Q³ α-cristobalite SiO2(101) surface (4.9 SiOH nm⁻²), band of the bend of OH bonded to Si (mixed with the Si-O stretch of OH bonded to Si; the higher in wavenumber of 2 such; one mode per cell) at the reacting site after the step O-HfCl3* + HCOOH → O-HfCl2(O2CH)* + HCl (earlier: HfCl4 binds at O-H and loses Cl as HCl), 1.6 nm² supercell | rev-vdW-DF2 (remark: such values missed their lab check in r2SCAN+rVV10; the product may have lower forms) | vibrational frequency in the harmonic approximation 995 cm-1